DFT results

orthorhombic BaGeN₄Y₂ (Cmcm); r2SCAN meta-GGA; computed band gap: 1.22 eV
cubic Fe₂InTa (Fm3̄m); r2SCAN meta-GGA; volume-normalized absorption cross section of a small nanosphere in water (400–700 nm): 12 μm²/μm³; volume-normalized absorption cross section of a small nanosphere in water (700–1350 nm): 4.6 μm²/μm³
tetragonal Br₆Rb₂Te; r2SCAN+rVV10; 11 component of the elastic stiffness tensor in Voigt notation: 28.7 GPa; 12 component of the elastic stiffness tensor in Voigt notation: 6.5 GPa; 13 component of the elastic stiffness tensor in Voigt notation: 13.8 GPa; 33 component of the elastic stiffness tensor in Voigt notation: 21.1 GPa; 44 component of the elastic stiffness tensor in Voigt notation: 6.0 GPa; 66 component of the elastic stiffness tensor in Voigt notation: 4.1 GPa
monoclinic Cl₂HfI₂ (P2/c); r2SCAN+rVV10; energy separation between the two highest valence bands: 0.00 eV